Computed values

At the SevenNet-l3i5 (machine-learned potential) level, Ti₃ZrO₈ (Cmmm) shows an enthalpy of formation of -2.87 eV per atom. According to r2SCAN meta-GGA, MnCoPt₃Fe₃ (P4̄m2) (remark: doubtful: it includes the strain energy of another functional's geometry) has an enthalpy of formation of -0.29 eV per atom. According to DFT (PBE), Li4SnO4 (I4/m) has an enthalpy of formation of -1.74 eV per atom. At the r2SCAN meta-GGA level, Na3InF6 (Fm-3m) shows an enthalpy of formation of -2.83 eV per atom. According to vdW-DF-cx, Mn₂FeNi₃ (Pmmm) (remark: doubtful: it includes the strain energy of another functional's geometry) has an enthalpy of formation of 0.02 eV per atom. At the RPBE level, Co10Pd5Ni (Pm) (remark: doubtful: it includes the strain energy of another functional's geometry) shows an enthalpy of formation of 0.08 eV per atom. According to DFT-LDA, SnSi₃O₈ (C2) (remark: doubtful: it includes the strain energy of another functional's geometry) has an enthalpy of formation of -2.65 eV per atom. According to DFT (PBEsol), MnAg₂Sn (Fm3̄m) has an enthalpy of formation of 0.17 eV per atom.